a-Si₃N₄ with 4.3 NH₂/nm² and 4.3 NH/nm², reaction N-H* + Ru(EtCp)2 → N-Ru(EtCp)* + EtCpH (Ru(EtCp)2 = bis(ethylcyclopentadienyl)ruthenium) at a full inhibitor layer of pivalic acid (bound by tBuCOOH + NH2* → C5H9O2* + NH3; 3.4 per nm²), less one molecule per cell,, supercell area 1.16 nm², p_gas = 10 Pa | transition-state theory on r2SCAN+rVV10 (remark: not checked against measurements; a higher saddle may lie on the way; its edge-sharing tetrahedra may be unusually reactive; one patch of a glass that a learned potential made; the slab has a lower form; with estimated vibrations) | Arrhenius E_a of the reaction from the adsorbed state at 250 °C 3.97 eV | log10(A / s⁻¹) for the reaction from the adsorbed state at 250 °C 12.9 | log10 of the rate constant from the adsorbed state in s⁻¹ at 250 °C -25.3 | log10 k_r (reverse reaction, k_r in s⁻¹) at 250 °C 8.7 | base-10 logarithm of the reactive sticking coefficient, 250 °C -36.5
the aqueous cleavage of the Si-Si bond of SiH(SiH3)2-SiH3 (a cluster model of silicon) by OH⁻, 3 further explicit waters, etchant at 1 mol/L, associative path | LC-ωPBE-D3(BJ)/SMD//B3LYP-D4 (remark: this method missed its lab check) | G(reactant complex) − G(separated reactants) at 25 °C 34.8 kJ/mol | ΔG_TS1 relative to the sum of the isolated reactants (Si–O bond making, T = 25 °C) 60.2 kJ/mol | relative free energy ΔG of the adduct IM1 at 25 °C (separated reactants taken as zero) 49.4 kJ/mol | ΔG‡ of TS2 (Si–Si scission, 25 °C) measured from the separated reactants 84.9 kJ/mol | G_rel of intermediate 2 after bond scission and attachment of a new group to the center (25 °C, reference: separated reactants) 66.5 kJ/mol | Gibbs free energy change at 25 °C from the isolated reactants to the third transition state (transfer of hydrogen) 65.7 kJ/mol
loss of AsH₃ from ScCl₃(AsH₃) to give ScCl₃ in the gas phase | CCSD(T)//ωB97X-D3(BJ) (remark: not checked against measurements) | bond dissociation energy at 0 K 0.83 eV
gaseous SnI2⁻, doublet, anion of: tin diiodide | ωB97X-D3(BJ) | distance from the tin centre to a ligand iodine atom 2.799 Å | I–Sn–I interatomic angle 98 °
unimolecular gas-phase decomposition of Mo(PF₃) to Mo + PF₃ | r2SCAN-D4//ωB97X-D3(BJ) (remark: not checked against measurements; a ground state's spin is unsure) | bond dissociation energy at 0 K 0.18 eV
the reaction Rh(CH2CHCH2)3* → Rh(CH2CHCH2)2* + CH2CHCH2* on Rh(111) | optB88-vdW//rev-vdW-DF2 (remark: this method puts whole depositions too far uphill) | ΔE_rxn (species adsorbed separately) -2.47 eV
180° (010) wall between ferroelectric domains of Pca21 orthorhombic Hf₀.₉₆₄Si₀.₀₃₆O₂, phase flip of the tetragonal pattern, polar layers coincident across the wall, Pbca-like local stacking, a single random decoration of 168 lattice sites | r2SCAN on r2SCAN+rVV10 geometries (remark: not checked against measurements; a lower form on the path isn't counted) | domain wall energy density -1 mJ/m²
low quartz (O₂Si), vacancy–hydrogen defect pair (V(Si)–Hᵢ), charge 0, spin 1/2, about C1 symmetry, nucleus: H with 1 O at 0.96 Å, part of the defect, 2.45 Å from the atom with the most spin | HSE06 hybrid DFT | A_iso(¹H) 0.24 MHz | electron–nuclear dipolar coupling A_dip of ¹H (A∥ = A_iso + 2A_dip) 4.77 MHz | atomic spin population (Voronoi partitioning) 0.000 electrons
gas-phase dissociation AlMe2(CH2tBu)⁻ → AlMe(CH2tBu) + CH3⁻ | ωB97M-V//ωB97X-D3(BJ) (remark: not checked against measurements; the ion is at best metastable) | reaction energy for dissociation at 0 K 3.45 eV
Ge–Si bond oxidation reaction between Ge(SiH₃)(OH)₂-SiH₃ (cluster representation of SiGe) and the aqueous H₂O₂/NH₃ system, 3 additional explicit water molecules, 1 M preassociated etchant, stepwise oxidation | ωB97M-V/SMD//B3LYP-D4 (remark: this method missed its lab check) | G(reactant complex) − G(separated reactants) at 25 °C 20.0 kJ/mol | ΔG_TS1 referenced to the separate reactants (Si–O bond making and H transfer, T = 25 °C) 39.6 kJ/mol | G(INT1) − G(separated reactants) at 25 °C with the bond intact 23.3 kJ/mol | ΔG‡(TS2) with respect to the separated reactants for Ge–Si bond scission at 25 °C 46.2 kJ/mol | Gibbs free energy of the second intermediate (bond cleaved, nothing in its place) relative to the separated reactants at 25 °C 15.7 kJ/mol | Gibbs energy of the third transition state relative to the separated reactants (Ge-O forms, Si-O forms and O-O breaks, 25 °C) 65.2 kJ/mol
gaseous TeCl(SH), name: chloro(sulfanyl)tellurium | ωB97M-V//ωB97X-D3(BJ) (remark: not checked against measurements) | first vertical ionization energy 8.81 eV | adiabatic ionisation energy 8.60 eV | electron affinity (vertical) 0.55 eV | adiabatic electron affinity EA_ad 1.99 eV | vertical photodetachment energy of the anion 3.53 eV
interstitial hydrogen in amorphous indium gallium zinc oxide (In:Ga:Zn = 3:1:1), q = +1, O–H group with O–Zn = 2.12 Å, O–In = 2.22, 2.23 Å, H···O = 2.06 Å to the next O | r2SCAN meta-GGA (remark: a learned potential made the glass; this method's wavenumbers just missed their lab check) | ω(O-H), harmonic stretch 3563 cm⁻¹ | length of the O–H bond 0.975 Å | Bader atomic charge of H 0.58 e
splitting of surface-bound BO into adsorbed boron and oxygen atoms on Ir(111) | RPBE//rev-vdW-DF2 (remark: not checked against measurements) | ΔE_rxn (species adsorbed separately) 1.36 eV
(110) facet of CsCl-type RuSi, Ru/Si-terminated, with adsorbed CH₃C, A = 0.97 nm² | rev-vdW-DF2 | work function of the adsorbate-covered surface at 6.2 per nm² 4.08 eV | mean Bader charge per adsorbate at 6.2 per nm² -1.15 e | work function of the adsorbate-covered surface at 7.2 per nm² 3.98 eV | mean Bader charge per adsorbate at 7.2 per nm² -1.22 e | work function of the adsorbate-covered surface at 8.2 per nm² 3.83 eV | mean Bader charge per adsorbate at 8.2 per nm² -1.16 e
Re on Mo's site beside O on S's site in free-standing monolayer 2H-MoS2 | rev-vdW-DF2 (remark: such values missed their lab check) | charge-state transition level (+1/0) referenced to the VBM 1.19 eV | charge-state transition level (+1/0) under the CBM 0.54 eV | vacuum-aligned ε(+1/0) -4.97 eV
lone rhodium atom on a free-standing one-layer 1T-ZrS₂ membrane with two S vacancies, one in each face and as near each other as possible, at the highest point of the minimum-energy path through the sheet | r2SCAN+rVV10 | out-of-plane distance from the center plane of the sheet 0.72 Å | QTAIM charge of Rh -0.55 e | μ_Rh (Hirshfeld) 0.05 μ_B | total magnetisation 1 μ_B | shortest Rh–S distance d_min 2.34 Å | shortest Rh–Zr distance d_min 2.53 Å